Computed values

splitting of a free GeH2F molecule into neutral GeH2 and F fragments | r²SCAN-D4//ωB97X-D3(BJ) (remark: not checked against measurements) | bond dissociation energy at 0 K: 4.42 eV
gaseous IrOBr3⁺, doublet, cation of: tribromooxoiridium | ωB97X-D3(BJ) | Hirshfeld charge on the Ir atom: 0.56 e | Hirshfeld charge on the O atom: -0.06 e | least positive Hirshfeld charge on one Br atom: 0.15 e | most positive Hirshfeld charge on one Br atom: 0.18 e | Hirshfeld spin population on the Ir atom: 0.43 | Hirshfeld spin population on the O atom: 0.34
clean Cu(111) surface after uptake of 18.2 N atoms/nm², surface area of 0.66 nm² per cell | r²SCAN+rVV10 (remark: a rebuilt layer, which a real surface needn't reach; this method missed its lab check on level shifts) | work function: 4.85 eV | change in work function from the unmodified surface: -0.10 eV
pair of neutral S and Ir atoms in vacuum, energies in the center-of-mass system, classical scattering by the repulsive branch of the lowest state identified | scalar-relativistic Hartree-Fock (remark: not checked against measurements) | momentum-transfer cross section (at 100 eV): 4.01 Å² | momentum-transfer cross section (at 300 eV): 2.55 Å² | momentum-transfer cross section (at 1000 eV): 1.38 Å² | momentum-transfer cross section (at 3000 eV): 0.705 Å²
bare RuAl (110) substrate, C atom (bonded to H, 2 C and Ru, and to Ru of the surface) of intact adsorbed Ru(EtCp)2, adsorbate coverage of 1.00 per nm² | PBEsol ΔSCF on r²SCAN+rVV10 geometries (remark: not checked against measurements; partly dissociated, with a bond stretched by over 18%; at best metastable, as a reacted form is lower) | core-level C 1s binding-energy shift (relative to C bonded to H, 2 C and Ru in gaseous Ru(EtCp)2, 1.43, 1.43 and 2.18 Å from its heavy neighbours, after adding the adsorbate-free surface's work function): -0.22 eV
HfZrO4 (Pc), F on O's site next to Si on Hf's site, polar orthorhombic phase, Hf and Zr in alternate (001) planes, charge -1, on the O site with 2 Hf at 2.13 to 2.25 Å and 2 Zr at 2.13 to 2.26 Å, atom: Hf with 6 O at 2.06 to 2.20 Å and 1 F at 2.10 Å, 2.1 Å from the defect | HSE06 ΔSCF on r²SCAN geometries (remark: such values missed their lab check, which had only other elements; the frozen core may make Hf's shifts 10 to 20% too large) | core-level Hf 4f binding-energy shift (relative to the perfect crystal): -0.30 eV
amorphous Si3N4, surface groups: 4.3 NH2/nm² + 4.3 NH/nm², (cyclopentadienyl)tris(dimethylamido)hafnium adsorbed on a full inhibitor layer of trichloro(propyl)silane (bound by Si(nPr)Cl3 + H* → SiC3H7Cl2* + HCl; 2.6 per nm²), less one molecule per cell,, 1.16 nm² surface unit cell, gas-phase pressure of 10 Pa | transition-state theory on optB88-vdW//r²SCAN+rVV10 (remark: not checked against measurements; one patch of a glass that a learned potential made; the slab has a lower form; with estimated vibrations) | log10 of the equilibrium fractional coverage by the intact molecule, ignoring reactions (250 °C): -6.6
β-gallium sesquioxide, P(O) center, O site (CN = 3, incl. 2 Ga_tet), net charge -1, relaxed geometry with off-site P | HSE06 | on-site force constant of P (softest direction): 11.7 eV/Å² | on-site force constant of P (intermediate direction): 20.8 eV/Å² | on-site force constant of P (stiffest direction): 27.7 eV/Å²
N on O's site in amorphous InGaZnO4, charge +1, as N bonded to an O, with O bonded to Zn at 1.99 Å, In at 2.04 Å, and N bonded to Ga at 1.91 Å, Zn at 2.12 Å, In at 2.23 Å | r²SCAN (remark: a learned potential made the glass) | O-N bond length: 1.509 Å | highest harmonic wavenumber of the defect's atoms, with the host held: 817 cm-1 | Bader charge of that O: -0.86 e | Bader charge of that N: -0.91 e
aqueous cleavage of the Si-O bond of Si(OPO(OH)2)(OSiH3)2-OSiH3 (a cluster model of SiO2) by HF2⁻, 3 additional explicit waters, etchant concentration 1 mol/L, associative mechanism, alternative to the lowest-energy path located | PBE0-D3(BJ)/SMD//B3LYP-D4 (remark: this method missed its lab check) | Gibbs energy barrier at 25 °C (largest rise from the reactants or any minimum reached first): 35.3 kJ/mol
an isolated pair of neutral Si and Ni atoms, lowest electronic state found, spin-unrestricted | scalar-relativistic r²SCAN | net number of unpaired spins (0.2 Å apart): 0.00 | net number of unpaired spins (0.25 Å apart): 2 | net number of unpaired spins (0.3 Å apart): 2 | net number of unpaired spins (0.35 Å apart): 2 | net number of unpaired spins (0.4 Å apart): 2 | net number of unpaired spins (0.45 Å apart): 2
scandium-doped Hf0.5Zr0.5O2, antipolar orthorhombic phase (Pbca), 6.25% of cation sites doped, 1.56% of oxygen sites vacant as compensation, epitaxial constraint: polar phase (001), biaxial strain -2%, orientation of lowest energy for this phase, 1 SQS, Hf15Zr15Sc2O63 | r²SCAN+rVV10 | mean Bader charge of Sc: 2.11 e | mean Bader charge of Hf: 2.73 e | mean Bader charge of Zr: 2.69 e | mean Bader charge of O: -1.35 e
V_O near the Al2SiO5/GaN(0001) interface, 0.8 Å into the amorphous Al2SiO5 from interface 1, the Ga face, (0001), of GaN against Al2SiO5, total charge +1, reaction: H in the O vacancy → the vacancy + H on a nearby anion | HISS (remark: one path at one site in one model; not checked against measurements) | forward barrier: 2.96 eV
(Y, Ta) co-doped monoclinic ZrO2 (P21/c) with 6.25% Y and 6.25% Ta on the cation sites, epitaxial constraint: polar phase (001), biaxial strain -2%, orientation of lowest energy for this phase, 1 SQS, Zr28Y2Ta2O64 | PBEsol (remark: not checked against measurements) | shortest edge of the pseudocubic cell: 4.957 Å | middle edge of the pseudocubic cell: 5.155 Å | longest edge of the pseudocubic cell: 5.379 Å
single Fe adatom on suspended monolayer 1H (trigonal prismatic) MoS2 with one Mo site occupied by Re, adatom at its adsorption site, supercell with 81 sheet atoms | HSE06+rVV10 on r²SCAN+rVV10 geometries | highest filled level relative to the vacuum (on the atom's side): -5.07 eV | lowest empty level relative to the vacuum (on the atom's side): -4.06 eV
amorphous HfO2 surface at a coverage of 6.7 OH per nm², C atom (bonded to 3 H and C; the higher in binding energy of 2 such) of intact adsorbed iPrOH, adsorbate coverage of 0.84 per nm² | r²SCAN ΔSCF on r²SCAN+rVV10 geometries (remark: its lab check passed, but had no case like this; one small patch, and a learned potential made the glass) | core-level C 1s binding energy (from the vacuum level of the adsorbate-free surface, calibrated to one measured line): 289.88 eV
the aqueous equilibrium [Sc(H2O)7]³⁺ + H2PO4⁻ ⇌ [Sc(H2PO4)(H2O)5]²⁺ + 2 H2O, ligand, in any protonation state: phosphate | ωB97M-V/SMD//B3LYP-D4 with no outer waters (remark: this method missed its lab check; the method's mean absolute error on like measurements is 8.1 log units) | log10 of the binding constant at 25 °C: 11.3 | standard Gibbs energy of reaction at 25 °C: -64.6 kJ/mol
HfO2 in the polar orthorhombic Pca2_1 structure with La replacing 3.12% and Al replacing 3.12% of the cations, charge-balanced by vacancies on 1.56% of the O sites, stress-free boundary conditions, one quasirandom Hf30LaAlO63 simulation cell, whole-cell polarization switching that swaps polar and spacer layers | PBEsol (remark: not checked against measurements) | energy of the reversed state relative to the start, with the dopants left in place: 17.3 meV per formula unit | spontaneous polarization (half the charge switched along c): 48.3 μC/cm²
the reaction IrF2* + H* → IrF* + HF* on Al/Ir-terminated IrAl(110) | r²SCAN+rVV10//rev-vdW-DF2 (remark: the same calculation in rev-vdW-DF2 missed its lab check; the surface itself rearranges; a lower path, on which other bonds change too, may exist; only an estimate, as no saddle converged; further bonds break past the saddle) | activation barrier from the separately adsorbed reactants: 1.45 eV
c-elemental silicon, In(Si)-N(Si) complex, charge 0, C3v symmetry, local vibrational mode: the only one, 2-fold degenerate | r²SCAN | isotope shift of the harmonic wavenumber (¹⁵N in place of ¹⁴N at the defect's N): -13.7 cm-1
monoclinic (P21/c) Hf0.5Zr0.5O2 with Si on 6.25% of the cation sites and uncompensated vacancies on 1.56% of the O sites, stress-free, one quasi-random Hf15Zr15Si2O63 cell | LDA (remark: not checked against measurements) | mean static permittivity (at fixed strain): 18.7 | mean optical permittivity: 5.16 | lowest principal static permittivity (at fixed strain): 16.1 | middle principal static permittivity (at fixed strain): 18.9 | highest principal static permittivity (at fixed strain): 21.0
3C-carborundum (F-43m, No. 216), Cd(C) center, defect charge +1, spin moment 3 μB, concentration 1·10²⁰ cm⁻³, neglecting scattering by free electrons and holes | HSE06 (partly with r²SCAN force constants) + T-matrix and Boltzmann transport (remark: the same calculation in r2SCAN missed its lab check on dopants that give free carriers; the defect's scattering is probably a little low; leaves out scattering by the defect's spin or reorientation; from a small supercell, whose images affect the defect strongly) | mean phonon-defect scattering rate from the force-constant change alone (2 THz): 0.28 ns⁻¹ | mean phonon-defect scattering rate from the force-constant change alone (3 THz): 1.9 ns⁻¹ | mean phonon-defect scattering rate from the force-constant change alone (4 THz): 17 ns⁻¹ | mean phonon-defect scattering rate from the force-constant change alone (6 THz): 67 ns⁻¹ | mean phonon-defect scattering rate from the force-constant change alone (8 THz): 150 ns⁻¹ | mean phonon-defect scattering rate from the force-constant change alone (12 THz): 130 ns⁻¹
gas-phase ligand-exchange reaction AlCl3 + Zn(C2H5)2 → Al(C2H5)Cl2 + Zn(C2H5)Cl | PBE0-D3(BJ)//ωB97X-D3(BJ) (remark: not checked against measurements) | reaction enthalpy at 298 K: -28.1 kJ/mol
clean (100) surface of TiN, reaction RuCp2 → C10H9Ru* + H* (by C-H scission, on the surface's metal atoms; RuCp2 = bis(cyclopentadienyl)ruthenium) at a full inhibitor layer of ethanol (bound by EtOH → C2H5O* + ½ H2; 6.7 per nm²), A = 1.78 nm² per cell | r²SCAN+rVV10 (remark: not checked against measurements; from a constrained structure, not a true saddle) | transition-state energy (relative to the separated reactants): 2.55 eV | activation barrier (from the adsorbed state): 3.05 eV | shift of the transition-state energy by the inhibitor (inhibited less uninhibited surface, each at its best site): 1.80 eV
fcc Rh(111) with 8.0 × 10¹⁴ C atoms/cm², randomly deposited and annealed, mean over 2 configurations, 100 Å² surface unit cell | r²SCAN | mean Rh-C bond length between added atoms and the substrate: 1.95 Å
BaPdAs2 (Cmcm), r2SCAN structure, axes c < a < b | r²SCAN + Boltzmann transport with a constant mean free path (remark: this method missed its lab check; may not be converged; so anisotropic that a polycrystal's value can lie far from the mean) | apparent carrier density from the size of the mean Hall coefficient at 295 K: 1.73 ×10²² cm⁻³ | Hall mobility at 295 K per nm of mean free path: 1.53 cm²/(V s)
HfO2 (monoclinic, (010) orientation) between TiN(001) electrode layers, Ti atom (bonded to 6 N at 2.07 to 2.17 Å; bonded to the added N; in the electrode's outer plane) at interstitial N (2.1 Å into the monoclinic HfO2(010) from the electrode's outer plane) in a stack | r²SCAN ΔSCF (remark: atoms' shifts narrowly missed their lab check; one small model of the interface; the stack has a lower, rebuilt form; includes a wider rearrangement of the stack; atoms move off their sites) | core-level Ti 2p3/2 binding energy (from the Fermi level, calibrated to one measured line): 455.36 eV | core-level Ti 2p binding-energy shift (relative to the mean line inside the electrode without the defect): 0.27 eV
the aqueous equilibrium [NbO(OH)3(H2O)2] + C2H5NO2 ⇌ [NbO(C2H4NO2)(OH)2(H2O)] + 2 H2O, ligand, in any protonation state: glycinate | r²SCAN-D4/SMD//B3LYP-D4 with no outer waters (remark: not checked against measurements, and ωB97M-V/SMD's mean absolute error on binding constants is 8.1 log units) | log10 of the equilibrium constant at 25 °C: 5.6
pair of neutral F and Lu atoms in vacuum, best candidate found for the electronic ground state | scalar-relativistic r²SCAN | energy of the next electron configuration found above the lowest (0.8 Å apart): 0.07 eV | energy of the next electron configuration found above the lowest (0.9 Å apart): 0.88 eV | energy of the next electron configuration found above the lowest (1 Å apart): 0.26 eV | energy of the next electron configuration found above the lowest (1.1 Å apart): 0.97 eV
magnesium-doped HfO2, antipolar orthorhombic phase (Pbca), 3.12% of cation sites doped, 1.56% of oxygen sites vacant as compensation, epitaxial constraint: polar phase (001), biaxial strain -1%, orientation of lowest energy for this phase, 1 SQS, Hf31MgO63 | HSE06 on r²SCAN+rVV10 geometries (remark: not checked against measurements) | highest filled level relative to the polar Pca21 film's (aligned at the anions): -0.10 eV | lowest empty level relative to the polar Pca21 film's (aligned at the anions): -0.01 eV
ordered PbZr0.5Ti0.5O3 (R3m, No. 160), Si(Pb) center, substitutional site 3a, coordination number 9 with O ligands, mean bond length at the site 2.77 Å | r²SCAN with HSE06 band edges (remark: the host's gap is unsure) | transition level above valence band (+2/0): 2.81 eV | transition level below conduction band (+2/0): 1.07 eV
hydroxylated α-cristobalite SiO2(101) with 4.9 single silanols per nm², reaction O-WF5* + H2O → O-WF4(OH)* + HF (co-reactant's ligand exchange; following O-H* + WF6 → O-WF5* + HF; the grafted W is bonded to one O of the surface), A = 1.63 nm² per surface cell | RPBE//r²SCAN+rVV10 (remark: not checked against measurements) | adsorption energy before reaction (negative if bound): -0.40 eV | reaction energy (from the separated reactants to the separated products): 0.28 eV | reaction energy (from the separated reactants to the separated products, at the best site found): 0.19 eV | reaction energy (from the separated reactants to the adsorbed products, before desorption): 0.90 eV | desorption energy of the gaseous product: -0.62 eV